First-principles data

Calculations on Bi4TiZr (space group I422, tetragonal) with r2SCAN+rVV10 yield a resistivity times mean free path along worst axis of 61.0 ×10⁻¹⁶ Ω m².
With r2SCAN, we obtain for Mg4Ca3Si4 (space group Immm, orthorhombic) an elastic constant (C11) of 115 GPa, an elastic constant (C12) of 38.8 GPa, an elastic constant (C13) of 15.7 GPa, an elastic constant (C22) of 89.4 GPa, an elastic constant (C23) of 27.6 GPa and an elastic constant (C33) of 131 GPa.
With r2SCAN+rVV10, we obtain for C9H6N2S (space group P-1, triclinic) a mean Bader basin volume (C) of 10.3 Å³, a mean Bader basin volume (H) of 6.5 Å³, a mean Bader basin volume (N) of 22.6 Å³ and a mean Bader basin volume (S) of 25.7 Å³.
With r2SCAN, we obtain for Au2ZnO4 (space group I41/amd, tetragonal) a gap slope with pressure of -24.8 meV/GPa, a calculated gap slope with log volume of 1.47 eV, a calculated least direct gap slope with log volume of -0.24 eV and a hydrostatic bulk modulus of 59.5 GPa.